uncovered Ru(0001) compared with a SiOCH surrogate, methylated amorphous SiO<sub>2</sub> carrying 2.8 Si-bound CH<sub>3</sub> and 1.4 OH per nm², initial uptake of RuO4 after the inhibitor 1,2,4-triazole (100 Pa; a full layer wherever it stays), P<sub>prec</sub> = 10 Pa | transition-state theory on r²SCAN+rVV10 (no better than guessing on published processes) (remark: this method missed its lab check on sticking probabilities; first steps on ideal surfaces, not a film's selectivity; one patch of a glass that a learned potential made; the slab may have a lower form; this approach missed its lab check on selectivity; uptake on Ru(0001) may be too high; uptake on SiOCH may be too low) | base-10 logarithm of the uptake rate on Ru(0001) relative to SiOCH at 150 °C 13.2 | base-10 logarithm of the uptake rate on Ru(0001) relative to SiOCH at 250 °C 11.5 | base-10 logarithm of the uptake rate on Ru(0001) relative to SiOCH at 350 °C 10.2